crystal, symmetry, case, method, remark, result
m-hafnium oxide, -, "copper atom occupying a hafnium lattice site, net magnetization 2 μB (q = +1), 1 μB (q = 0)", DD-r2SCAN, the same atoms are lower as another defect; the spin is unsure; the host itself traps this carrier about as well, (+/0) thermodynamic transition level above the valence band edge 0.84 eV; (+/0) thermodynamic transition level below the conduction band edge 5.74 eV
4H-silicon carbide, "P6_3mc, #186", "complex formed by hydrogen at an interstitial site and hydrogen at an interstitial site, lowest formation energy configuration for each q", r2SCAN, the pair may not be bound; not checked against measurements, (2+/0) thermodynamic transition level above the valence band edge 0.43 eV; ∂(ε(+2/0) − E_VBM)/∂P -6 meV/GPa; pressure coefficient of E_C − ε(+2/0) 8 meV/GPa
beta-silicon nitride, -, "complex formed by a nitrogen vacancy and a carbon atom occupying a nitrogen lattice site, lowest formation energy configuration for each q", r2SCAN, not checked against measurements, (0/-) thermodynamic transition level above the valence band edge 2.85 eV; ∂(ε(0/-1) − E_VBM)/∂P 1 meV/GPa; pressure coefficient of E_C − ε(0/-1) 13 meV/GPa